Q: What does r²SCAN give for cubic MgPdAs (space group F-43m)?
A: The magnetic moment is 0.0 μB/atom.

Task: estimate the r²SCAN result for orthorhombic ZnSe<sub>2</sub>S (space group Ama2).
Answer: magnetic moment 0.0 μB/atom

Task: estimate the PBEsol result for AgGa (space group R-3m).
Answer: magnetic moment 0.0 μB/atom

Task: estimate the r2SCAN+rVV10 result for hexagonal CsLuS<sub>2</sub> (space group P6<sub>3</sub>/mmc).
Answer: magnetic moment 0.0 μB/atom

Q: What does r²SCAN give for Sr(HCO2)(OH) (space group P-1)?
A: The magnetic moment is 0.0 μB/atom.

Q: What does optB86b-vdW give for trigonal CHAsO (space group P3m1)?
A: The magnetic moment is 0.0 μB/atom.

Q: What does r²SCAN give for Tm2GaGe2 (space group P4/mbm) (remark: 4f moments left out)?
A: The magnetic moment is 0.0 μB/atom.

Task: estimate the r²SCAN result for rhombohedral Rb<sub>3</sub>TmU<sub>3</sub>O<sub>12</sub> (space group R-3m) (remark: 4f moments left out).
Answer: magnetic moment 0.0 μB/atom

Q: What does r²SCAN give for monoclinic LaCF (space group C2/m)?
A: The magnetic moment is 0.0 μB/atom.

Task: estimate the r2SCAN+rVV10 result for orthorhombic PdSnSe (space group Pca2<sub>1</sub>).
Answer: magnetic moment 0.0 μB/atom

Q: What does r²SCAN give for monoclinic Cs<sub>3</sub>Ag<sub>2</sub>Ge<sub>2</sub>Cl<sub>9</sub> (space group Cm)?
A: The magnetic moment is 0.0 μB/atom.

Q: What does r²SCAN give for CaNi5 (space group P6/mmm)?
A: The magnetic moment is 0.4 μB/atom.